Calculations on the third transition state in the aqueous cleavage of the Si-Sb bond of SiF3-SbH2 (a cluster model of antimony-doped silicon) by OH⁻ (3 further explicit waters, etchant at 1 mol/L, associative path; at this point: H transfer) with ωB97M-V/SMD//B3LYP-D4 yield an IAO-derived charge of the silicon center of 2.09 e and a leaving-antimony IAO charge of -0.59 e.
With ωB97M-V/SMD//B3LYP-D4, we obtain for the second transition state in the aqueous cleavage of the Si-Ge bond of SiH2-Ge on an edge of a ten-atom cage cut from silicon and capped with H, as on a (100) face, with Si elsewhere (a cluster model of SiGe) by water (3 further explicit waters, in pure water, direct path with no adduct; at this point: 2 H transfers) an IAO-derived charge of the silicon center of 0.88 e and a leaving-germanium IAO charge of -0.27 e.
With ωB97M-V/SMD//B3LYP-D4, we obtain for the fourth transition state (TS4) of OH⁻ attack on the Si-Ge bond of the SiGe model cluster SiF₃-Ge(SiH₃)₃ in water (3 further explicit waters, etchant at 1 mol/L, associative path; at this point: H transfer) an IAO-derived charge of the silicon center of 2.02 e and a leaving-germanium IAO charge of -0.60 e.
Calculations on the second intermediate in the aqueous cleavage of the Si-C bond of Si(OH)3-CH3 (a cluster model of a low-k organosilicate) by acid hydrolysis with H3O⁺ (4 further explicit waters, etchant at 1 mol/L, dissociative path; at this point: with the bond broken and nothing in its place) with ωB97M-V/SMD//B3LYP-D4 yield an IAO-derived charge of the silicon center of 1.93 e and a leaving-carbon IAO charge of -0.68 e.